Calculated properties

Compound & Symmetry & Case & Method & Result \\
\hline
triclinic Sr$_{3}$PtSn$_{3}$ & P$\bar{1}$ & point defect Na$_{Sr}$ (15-fold site), 1 in 12 & PET-OMat-S (machine-learned potential) & substitution energy E$_{sub}$ 1.2 eV \\
Hf3NbCN2 & I4mm & (100) surface, 9.0 Å film & GGA-PBEsol & theoretical E$_{gap}$ 0.0 eV \\
Sc3Al2As3Se3 & Pmm2 & - & GGA-PBEsol & average high-frequency dielectric constant 7.572; static refractive index n(0) averaged over directions 2.752 \\
orthorhombic CaTi$_{2}$O$_{4}$ & Cmcm & point defect Ba$_{Ca}$, 1 in 6 & PET-OMat-S (machine-learned potential) & substitution energy E$_{sub}$ 2.1 eV \\
orthorhombic RuWO$_{5}$ & Pmma & neutral point defect V$_{O}$ (next to 2 Ru), 28-atom cell & r²SCAN & density of states N(E) averaged over approximately E$_{F}$ ± 0.4 eV 0.347 states/eV per atom \\
CaAg2In & - & (10-10) film, about 8 Å thick (on the ordered crystal's own axes), with Cd for the outermost Ag & GGA-PBEsol & nearest-neighbor distance averaged over all atoms 2.908 Å; thickness t measured between outermost atomic centres 7.045 Å; shortest interatomic distance between a substituted site and the remainder of the film 2.955 Å \\
orthorhombic Sc$_{2}$ZrO & Cmmm & - & DFT-LDA & V/N 16 Å³ per atom \\
rhombohedral RhPdO$_{2}$(10$\bar{1}$0) surface & R$\bar{3}$m & 4.4 Å film & MS-PBEl & density of states N(E) averaged over approximately E$_{F}$ ± 0.2 eV 0.642 states/eV per atom \\